{"formula": "barium strontium lead oxide BaSrPb2O6", "sg": "#121", "xc": "AM05", "mean atomic volume [Å³ per atom]": 15}
{"formula": "BaY2Si6", "sg": "R-3m", "xc": "r²SCAN", "mean atomic volume [Å³ per atom]": 21}
{"formula": "B1 magnesium selenide", "xc": "SCAN", "mean atomic volume [Å³ per atom]": 20}
{"formula": "Cl5NbRb2Se", "sg": "#107", "case": "P = 4 GPa", "xc": "r2SCAN+D3(BJ)", "mean atomic volume [Å³ per atom]": 24}
{"formula": "francium platinum fluoride FrPtF6", "sg": "#166", "xc": "HSE", "remark": "doubtful: the cell isn't fully relaxed", "mean atomic volume [Å³ per atom]": 21}
{"formula": "magnesium cadmium sulfide MgCd3S4", "sg": "#156", "xc": "GGA-PBEsol", "mean atomic volume [Å³ per atom]": 24}
{"formula": "tin cadmium selenide SnCd4Se5", "sg": "#82", "case": "(001)-plane biaxial strain: +1%", "xc": "LDA", "mean atomic volume [Å³ per atom]": 30}
{"formula": "In4P3Sb", "sg": "#38", "case": "(100)-plane biaxial strain: +1.5%", "xc": "LDA", "mean atomic volume [Å³ per atom]": 28}